Calculated properties

wurtzite AlN (P6_3mc), Fe_Al, net spin 5 μB at charge 0 and 4 μB at charge -1
functional: HSE06 + one-dimensional multiphonon theory
remark: other routes probably dominate; such values missed their lab check badly, and real capture can be far faster
electron capture cross-section σn at room temperature via direct multiphonon emission, defect charge q = 0 before capture: 5.6e-24 cm²
electron capture cross-section σn at 150 K via direct multiphonon emission, defect charge q = 0 before capture: 5.8e-24 cm²
electron capture cross-section σn at 450 K via direct multiphonon emission, defect charge q = 0 before capture: 9.4e-24 cm²
Cn (300 K, direct multiphonon capture, defect charge q = 0 before capture): 1.2e-16 cm³/s
apparent activation energy for thermally activated electron capture, from σn(T) near 300 K, capture at charge 0: 0.02 eV

amorphous oxide with a metal composition of In:Ga:Zn = 3:2:1, O atom (bonded to 3 In and 1 Ga; 3.55 Å from the defect) at an O vacancy with two H 2.1 and 4.1 Å away (charge +2; as one H on metal and a hydroxyl; the missing O was bonded to 1 In and 2 Ga; the metals nearest to the vacant site are Ga at 2.4 Å, In at 2.5 Å, Ga at 2.6 Å, In at 3.2 Å and In at 3.3 Å)
functional: DFT (r2SCAN)
remark: not checked against measurements; a learned potential made the glass; without the cell's charged background, about 0.2 eV higher per unit of positive charge; with the core hole its sign may differ
initial-state contribution to the O 1s binding energy shift from the average over O atoms in the defect-free film: 0.53 eV
initial-state O 1s core-level shift (CLS) from the same atom's binding energy in the pristine structure: 0.17 eV

wz-AlN:Ca,Zr with 8.33% Ca and 8.33% Zr as percentages of all cation sites, (0001) film at +2% biaxial strain, one quasi-random Al40Ca4Zr4N48 cell, uniform polarization reversal through the layered hexagonal structure
functional: HSE06 on r²SCAN+rVV10 geometries
calculated bandgap energy (at the transition state): 2.63 eV

β-Si3N4(0001) terminated with 6.0 NH2 and 6.0 NH groups per nm², reaction N-H* + SiH2Cl2 → N-SiH2Cl* + HCl (first ligand exchange), 1.50 nm² cell
functional: RPBE//r²SCAN+rVV10
remark: r2SCAN+rVV10 missed its lab check on barriers; the saddle may be that of another motion
ΔE‡ (largest minimum-to-saddle-point energy rise): 0.64 eV

(2×2)-O/Ru(0001) (0.25 ML, hcp hollow), Si atom (bonded to 4 I, and to O of the surface) of intact adsorbed SiI4, coverage 0.99 per nm²
functional: r²SCAN+rVV10
remark: at best metastable, as a reacted form is lower
shortest Si–I bond: 2.52 angstrom
longest Si–I bond length: 2.70 angstrom
Si–O(surf) bond length: 1.68 angstrom
z coordinate relative to the highest non-hydrogen atom of the slab without adsorbate: 1.8 angstrom

tetragonal SrTiO3, Ru_Ti, charge -1, spin 1/2, about C4h symmetry, nucleus: O with 2 Ti at 1.93 to 1.99 Å and 2 Sr at 2.67 to 2.68 Å, 4.47 Å from the atom with the most spin, mean of 4 alike
functional: r²SCAN on HSE06 geometries
remark: some of the distortion may be the host's own; in a test radical the isotropic part was over 25% off the all-electron value
isotropic hyperfine parameter a for ¹⁷O: -0.79 MHz
axial component of the ¹⁷O hyperfine tensor, (A∥ − A_iso)/2: -0.72 MHz

ScF3(100) at its sixfold site, reaction Sc* + 3 F* + HBr(g) → Sc vacancy + ScF2Br(g) + HF(g) at a top Sc atom (originally bonded to 6 F), 1.62 nm² cell
functional: ωB97M-V//r²SCAN+rVV10
remark: r2SCAN+rVV10 missed its lab check on which materials etch; includes a rearrangement of the surface; the vacancy's form may be peculiar to r2SCAN+rVV10
total reaction energy per atom removed: 4.66 eV

rutile GeO2 (P42/mnm) with Ta on 2.08% of the Ge sites (7.5×10²⁰ cm⁻³), periodic array of neutral dopants, at the undoped r2SCAN lattice
functional: DFT (r2SCAN)
remark: the same calculation in HSE06 missed its lab check; dopant states pin the Fermi level, so the carrier count is an estimate
Δm*_opt/m*_opt due to SOC (rigid-band undoped host, same electron count): 0.0 %

gaseous TeCl(OEt), name: chloro(ethoxo)tellurium
functional: G0W0@ωB97X-D3(BJ)//ωB97X-D3(BJ)
remark: not checked against measurements
binding energy of occupied level 2, counted from the highest, with levels of like energy grouped: 10.9 eV
binding energy of occupied level 3, counted from the highest, with levels of like energy grouped: 11.4 eV
binding energy of occupied level 4, counted from the highest, with levels of like energy grouped: 12.2 eV
binding energy of occupied level 5, counted from the highest, with levels of like energy grouped: 12.9 eV
binding energy of occupied level 6, counted from the highest, with levels of like energy grouped: 13.8 eV
binding energy of occupied level 7, counted from the highest, with levels of like energy grouped: 14.6 eV

Al3Sc (Pm-3m), randomly placed Ti atoms on Sc sites, 5.8 per 100 lattice sites, or 23% of the Sc sites
functional: DFT-PBEsol
root mean square deviation (RMSD) of atomic positions from the lattice sites: 0.03 angstrom
max. principal strain vs. ideal crystal of equal volume, any cell, ±2 % points: 0.2 %

wurtzite-phase Ga0.67Sc0.33N (0001) layer between two grounded Zr-terminated ZrB2 (0001) contacts, 8 cation planes thick, ordered alloy with zigzag chains of the rarer cation, AlB2-type ZrB2 strained to fit the film, single domain
functional: PBEsol with a finer k-mesh on r²SCAN+rVV10 geometries
remark: the same calculation in r2SCAN+rVV10 missed its lab check; an interface reacted; carriers spilled into the film in r2SCAN+rVV10, so barriers and fields reflect a pinned band edge, not the interface; includes any change in the interface's bonding
ΔφBn on switching P from pointing toward the electrode to pointing away from it: -1.60 eV

short-circuited CoAl(001)/Zn0.67Mg0.33O(0001)/CoAl(001) capacitor with a wurtzite film and Al-terminated electrodes, 8 cation planes thick, ordered alloy with zigzag chains of the rarer cation, CsCl-type CoAl strained to fit the film, single domain
functional: r²SCAN+rVV10
remark: not checked against measurements; an interface reacted; carriers spilled into the film in r2SCAN+rVV10, so barriers and fields reflect a pinned band edge, not the interface
out-of-plane polarization ratio P_mid-film/P_bulk: 99 %

amorphous In-Ga-Zn oxide (In:Ga:Zn = 5:1:3), Zn atom (bonded to 5 O; 2.96 Å from the defect) at interstitial H (charge +1; as a hydroxyl; nearest metals Ga at 2.3 Å, In at 2.5 Å, Ga at 2.8 Å, In at 2.9 Å and Zn at 3.0 Å)
functional: LAK on r²SCAN geometries
remark: such values missed their lab check; a learned potential made the glass; includes a lasting rearrangement of the glass
QCC C_Q for Zn-67: -22.5 MHz

amorphous Ga-Zn mixed oxide with a molar Ga-to-Zn ratio of 1:5, O atom (bonded to 2 Ga and 1 Zn; to 2 Ga and 2 Zn without the defect; 2.92 Å from the defect) at an O vacancy holding one H (charge +1; as H on metal; the missing O was bonded to 2 Ga and 1 Zn; nearest metals Ga at 1.7 Å, Zn at 2.0 Å, Ga at 2.9 Å, Zn at 3.1 Å and Ga at 3.4 Å)
functional: LAK on r²SCAN geometries
remark: such values missed their lab check; a learned potential made the glass; the sign means little, as η is near 1
¹⁷O C_Q: -3.92 MHz

interfacial Ge at coincident Ru(0001)/3C-SiC(111) (Si-terminated), one solute atom per 0.76 nm², matched at 4:3 surface cells, rotated by 30°, SiC strained by 1.4% and 1.4%
functional: DFT (r2SCAN)
remark: not checked against measurements; an idealized interface, with no sites tried inside the SiC
free-surface segregation energy of a solute from a substitutional site in bulk Ru to the Ru fracture surface (negative if bound): -1.67 eV

Ti(CH3)Cl3* dissociation to TiCl3* and CH3* on the Al-terminated Al3Ti(110) surface at a precoverage of 10.7 C nm⁻², 1.4 nm² cell
functional: harmonic transition-state theory on RPBE//rev-vdW-DF2
remark: the layer has a lower arrangement that the search missed; the surface itself rearranges; counts from the reactant's rearranged layer; the top may be too high, as its layer is in a higher form than the reactant's; may include a further rebuilding of the surface; any barrier to entering the layer is left out
common logarithm of the reaction probability per surface collision from the gas phase at 300 °C, layer blocking not included: 0.0

cubic BAs (F-43m), H_i, net spin 1 μB at charge 0 and 0 μB at charge -1, in a metastable form at charge -1
functional: DD-r²SCAN + one-dimensional multiphonon theory with HSE06 coupling
remark: such values missed their lab check badly, and real capture can be far faster
electron capture cross-section σn at room temperature via direct multiphonon emission, defect charge q = 0 before capture: 3.7e-16 cm²

m-HfO2 (100) slab in vacuum (P21/c, 6 cation layers), with 1 × (3 O replaced by 2 N) on each face per 27 Å² cell
functional: PBEsol on r²SCAN+rVV10 geometries
remark: not checked against measurements
absolute vacuum-level difference between the two surfaces: 0.00 eV

TaN (P-6m2), Br migration by the interstitial mechanism, at rest Br takes a site of N and pushes that atom out, in the slowest direction, within the (001) plane
functional: RPBE + harmonic transition-state theory on rescaled r²SCAN geometries and vibrations
remark: not checked against measurements; the small cell strains the interstitial, raising its energy; the small cell strains the saddle, raising its energy; a lower path may have been missed; most of the impurity would be trapped at vacancies, so a measured diffusivity would be lower; reaching this path from the most stable site may cost more
log10 diffusivity (m²/s, T = 100 °C): -79.0
log10 diffusivity (m²/s, T = 400 °C): -46.8
log10 diffusivity (m²/s, T = 800 °C): -31.8
diffusion activation energy Q (from the slope of the Arrhenius plot at 400 °C): 5.35 eV
log10 D0 (D0 in m²/s, T = 400 °C): -6.7

3R-MoS2, Gd_Mo
functional: HSE06 + a hydrogenic model with r²SCAN's band mass
remark: the carriers may be the host's own; not checked against measurements; 4f levels left out
(0/-) acceptor level above the valence band: 0.08 eV
(0/-) acceptor level below the conduction band: 1.21 eV

HCl-modified H-Si(111) (originally one H on each top Si, 5.2 HCl/nm² added), recoil ejection of H from the surface, kick along the outward normal to the H atom, which has 1 H-Si bond to the surface and lies 2.27 Å below the highest atom, 1.15 nm² cell at 0 K, one trajectory after a recoil of 4.203 eV
functional: r²SCAN molecular dynamics
peak magnitude of the restoring force acting on the H recoil: 2.67 eV/Å
height gained by the hydrogen atom at the force maximum: 1.15 angstrom
exit angle relative to the surface normal as the hydrogen breaks free: 44 °
E∥ of H as it clears the surface: 0.16 eV
kinetic energy of the substrate when H clears the surface: 0.14 eV
largest substrate-atom displacement u_max at the instant the emitted H gets clear: 0.53 angstrom

zinc-blende GaP (F-43m), Pd on Ga's site, net spin 1 μB at charge -2 and 0 μB at charge -3
functional: hybrid DFT (HSE06)
remark: such values missed their lab check
reorganisation energy λ for q = -2, starting at the q = -3 equilibrium geometry: 0.18 eV
Huang–Rhys factor in charge state -2, starting from the geometry of charge state -3: 9.9
effective vibrational quantum ħΩ at charge -2 along the generalized coordinate Q between charge states -2 and -3: 17 meV
reorganisation energy λ for q = -3, starting at the q = -2 equilibrium geometry: 0.17 eV
Huang–Rhys factor in charge state -3, starting from the geometry of charge state -2: 9.4
effective vibrational quantum ħΩ at charge -3 along the generalized coordinate Q between charge states -2 and -3: 16 meV

3C-SiC (F-43m), interstitial H next to interstitial H, 3C polytype, charge 0, Cs symmetry, local vibrational mode: the 3rd highest of 5, a bend or wag of H across its bond to Si
functional: DFT (r2SCAN)
harmonic frequency ω: 1401 cm⁻¹
harmonic vibrational frequency of the doubly deuterated defect (both H → D): 1041 cm⁻¹

amorphous In-Ga-Zn oxide (In:Ga:Zn = 1:4:1), O atom (neighbours Zn at 1.92 Å (which has 3 O), In at 1.99 Å (5 O), In at 2.15 Å (6 O); 2.84 Å from the defect) at interstitial H (charge -1; as H on metal; nearest metals Zn at 1.7 Å, Zn at 1.7 Å, Ga at 2.6 Å, Ga at 3.1 Å and In at 3.3 Å)
functional: LAK on r²SCAN geometries
remark: such values missed their lab check; a learned potential made the glass; usually not the lowest form at this charge
¹⁷O C_Q: 4.27 MHz
quadrupole asymmetry parameter η: 0.81